First-principles data

crystal, space group, system, functional, remark, result
Cd1 Mg1 Se4 Zn2, "P3m1, trigonal", -, PET-OMat-S+D3(BJ) (machine-learned potential), -, c44 16.24 GPa; ω_max(Γ) of the simulation cell 313.7 cm^-1
tungsten disulfide, -, "atomically thin sheet, parallel bilayer, S-on-W stacking", DFT (LDA), doubtful, electron affinity (EA) 4.17 eV
NiNbMo2, Fm-3m, -, DFT-PBE, -, cell volume per atom 15.2 Å3/atom
Mo1 S2 Se2 W1, "P6̄m2, hexagonal", periodic 2/2 multilayer, PET-OMAD-S+D3(BJ) (machine-learned potential), -, c44 29.00 GPa; ω_max(Γ) of the simulation cell 452.1 cm^-1; ν_VRH 0.230
C1 Hg2 Mn6 N1, "P4/mmm, tetragonal", -, MACE-MPA-0 (machine-learned potential), -, E_form -0.02 eV atom⁻¹
Br1 Cl1 N2 Th2, "P2₁/m, monoclinic", periodic 2/2 multilayer, DFT-r2SCAN, -, mean bond length at the Br site for 18-fold coordination 3.599 Å; mean bond length at the Cl site for 18-fold coordination 3.562 Å
CdHgZn2S4, P3m1, 1 + 1 superlattice, PET-MAD-S 1.6+D3(BJ) (machine-learned potential), -, E_form -0.77 eV atom⁻¹
La1 Th1 Zn4, "Pmma, orthorhombic", periodic 2/2 multilayer, DFT-r2SCAN, -, cell volume per atom 22.0 Å3/atom
VS2, I-42d, -, TPSS, doubtful: it includes the strain energy of another functional's geometry, E_form -0.56 eV atom⁻¹
Hg1 Pb1 Te2, -, atomically thin sheet, r2SCAN+D3(BJ), -, electron affinity (EA) 4.69 eV
Al3PAsSb, Cm, -, DFT-PBEsol, -, E_form -0.34 eV atom⁻¹
SnPtSSeTe2, P3m1, 1 + 1 superlattice, DFT-r2SCAN, -, electronic density of states near the Fermi level (within about 0.4 eV) 0.339 states/eV per atom
Bi1 Ge2 Sb1 Se5, -, "atomically thin sheet, bilayer, one layer rotated by 180°, Se directly above Sb", rev-vdW-DF2, -, computed electronic band gap 0.35 eV
Ag1 Au2 Na1 O2, "Cmme, orthorhombic", periodic 1/1 multilayer, HSE06@PBE, -, computed electronic band gap 2.24 eV
O6 Sr2 Ti1 Zr1, "Pmm2, orthorhombic", -, DFT-r2SCAN, -, cell volume per atom 13.3 Å3/atom
titanium diselenide, -, "atomically thin sheet, bilayer, parallel stacking, Se over Se", PBE+D3(BJ), -, E_vac − EF 5.34 eV